gas-phase dissociative electron attachment e⁻ + LaCl2(NEt2) → LaCl2⁻ + NEt2
functional: B2GP-PLYP-D3(BJ)//ωB97X-D3(BJ)
remark: not checked against measurements
thermochemical threshold energy at 0 K: 2.50 eV

the gas-phase dissociative ionization e⁻ + MnCp(CO)2(OH2) → MnCp(CO)2 + H2O⁺ + 2 e⁻
functional: ωB97M-V//ωB97X-D3(BJ)
remark: not checked against measurements; the double hybrid and the other functionals disagree; a ground state's spin is unsure
thermochemical threshold energy at 0 K: 13.02 eV

electron-impact dissociative ionization of gaseous TiCl$_{3}$(hfac) to neutral TiCl$_{3}$ and a rearranged hfac⁺ cation, with 2 electrons leaving, hfac: hexafluoroacetylacetonato
functional: ωB97M-V//ωB97X-D3(BJ)
remark: not checked against measurements
thermochemical threshold energy at 0 K: 13.50 eV

gas-phase ion-pair formation e⁻ + nacnac → CH3NC(CH3)CHCCH3⁻ + NMe⁺ (rearranged) + e⁻, parent molecule: the neutral radical of the N,N'-dimethyl-2,4-pentanediiminato ligand
functional: CCSD(T)//ωB97X-D3(BJ)
remark: not checked against measurements
thermochemical threshold energy at 0 K: 10.44 eV

gas-phase dissociative ionization e⁻ + SbMe2(NiPr2) → SbMe(NiPr2)⁺ + CH3 + 2 e⁻
functional: PBE0-D3(BJ)//ωB97X-D3(BJ)
remark: not checked against measurements
thermochemical threshold energy at 0 K: 8.55 eV

the gas-phase dissociative ionization e⁻ + TaCl4(NHMe) → TaCl3(NHMe) + Cl⁺ + 2 e⁻
functional: CCSD(T)//ωB97X-D3(BJ)
remark: not checked against measurements
thermochemical threshold energy at 0 K: 16.77 eV

the gas-phase ion-pair formation e⁻ + Se(NH2)(NEt2) → Se(NH2)⁻ + NEt2⁺ (rearranged) + e⁻
functional: ωB97M-V//ωB97X-D3(BJ)
remark: not checked against measurements
thermochemical threshold energy at 0 K: 5.66 eV

Cl⁻ formation from gaseous LaCl$_{2}$(NiPr$_{2}$) by electron-induced ion-pair dissociation, leaving LaCl(NiPr$_{2}$)⁺
functional: B2GP-PLYP-D3(BJ)//ωB97X-D3(BJ)
remark: not checked against measurements
thermochemical threshold energy at 0 K: 6.73 eV

the gas-phase dissociative ionization e⁻ + BMe3(OMe2) → BMe2(OMe2) + CH3⁺ + 2 e⁻
functional: CCSD(T)//ωB97X-D3(BJ)
remark: not checked against measurements
thermochemical threshold energy at 0 K: 14.02 eV

the gas-phase dissociative electron attachment e⁻ + Cu(nacnac)(PF3) → Cu(PF3) + nacnac⁻, nacnac: N,N'-dimethyl-2,4-pentanediiminato
functional: PBE0-D3(BJ)//ωB97X-D3(BJ)
remark: not checked against measurements
thermochemical threshold energy at 0 K: 2.74 eV

gas-phase dissociative ionization e⁻ + GaCpMe2 → GaMe2⁺ + Cp + 2 e⁻
functional: CCSD(T)//ωB97X-D3(BJ)
remark: not checked against measurements
thermochemical threshold energy at 0 K: 9.00 eV

gas-phase electron-impact dissociative ionization e + TiCl$_{4}$(CO) → TiCl$_{3}$(CO)⁺ + Cl + 2e
functional: CCSD(T)//ωB97X-D3(BJ)
remark: not checked against measurements; some of this molecule's thresholds have a large triples correction
thermochemical threshold energy at 0 K: 11.37 eV

SeH⁺ + hmds + 2 e⁻ channel of gas-phase electron-impact ionization of SeH(hmds), hmds: bis(trimethylsilyl)amido
functional: B2GP-PLYP-D3(BJ)//ωB97X-D3(BJ)
remark: not checked against measurements
thermochemical threshold energy at 0 K: 12.33 eV

production of NC$_{4}$H$_{8}$⁻ plus BCl$_{2}$ by dissociative attachment of a free electron to vapor-phase BCl$_{2}$(NC$_{4}$H$_{8}$), ligand: pyrrolidino
functional: CCSD(T)//ωB97X-D3(BJ)
remark: not checked against measurements
thermochemical threshold energy at 0 K: 4.82 eV

the gas-phase dissociative ionization e⁻ + SnMe3(NiPr2) → SnMe3 + NiPr2⁺ (rearranged) + 2 e⁻
functional: PBE0-D3(BJ)//ωB97X-D3(BJ)
remark: not checked against measurements
thermochemical threshold energy at 0 K: 7.16 eV

gas-phase dissociative electron attachment e⁻ + SePhCl → SeCl + Ph⁻
functional: CCSD(T)//ωB97X-D3(BJ)
remark: not checked against measurements
thermochemical threshold energy at 0 K: 2.02 eV

the gas-phase ion-pair formation e⁻ + Mo(CO)(PMe3) → Mo(PMe3)⁻ (as loosely held pieces) + CO⁺ + e⁻
functional: CCSD(T)//ωB97X-D3(BJ)
remark: not checked against measurements; some of this molecule's thresholds have a large triples correction
thermochemical threshold energy at 0 K: 15.14 eV

gas-phase dissociative electron attachment e⁻ + Hf(NMe2)3(O2CH) → Hf(NMe2)3⁻ + O2CH
functional: r2SCAN-D4//ωB97X-D3(BJ)
remark: not checked against measurements
thermochemical threshold energy at 0 K: 5.52 eV

gas-phase dissociative ionization e⁻ + SeH(OSiMe3) → SeH⁺ + OSiMe3 + 2 e⁻
functional: B2GP-PLYP-D3(BJ)//ωB97X-D3(BJ)
remark: not checked against measurements
thermochemical threshold energy at 0 K: 12.43 eV

gas-phase ion-pair formation e⁻ + VCp(OH) → VCp⁺ + OH⁻ + e⁻
functional: PBE0-D3(BJ)//ωB97X-D3(BJ)
remark: not checked against measurements
thermochemical threshold energy at 0 K: 9.35 eV

gas-phase ion-pair formation e⁻ + Sn(OH)(iPr-amd) → Sn(iPr-amd)⁺ + OH⁻ + e⁻, iPr-amd: N,N'-diisopropylacetamidinato
functional: B2GP-PLYP-D3(BJ)//ωB97X-D3(BJ)
remark: not checked against measurements
thermochemical threshold energy at 0 K: 7.63 eV

the gas-phase dissociative ionization e⁻ + SeCl(NiPr2) → SeCl⁺ + NiPr2 + 2 e⁻
functional: B2GP-PLYP-D3(BJ)//ωB97X-D3(BJ)
remark: not checked against measurements
thermochemical threshold energy at 0 K: 11.65 eV

gas-phase dissociative electron attachment e⁻ + MnCp(CO)2(NH3) → Mn(CO)2(NH3) + Cp⁻
functional: r2SCAN-D4//ωB97X-D3(BJ)
remark: not checked against measurements; the double hybrid and the other functionals disagree
thermochemical threshold energy at 0 K: 2.45 eV

gas-phase dissociative electron attachment e⁻ + Ni(OH)(dmamp) → Ni(OH)⁻ + dmamp, dmamp: 1-dimethylamino-2-methyl-2-propoxo
functional: B2GP-PLYP-D3(BJ)//ωB97X-D3(BJ)
remark: not checked against measurements; a ground state's spin is unsure
thermochemical threshold energy at 0 K: 3.89 eV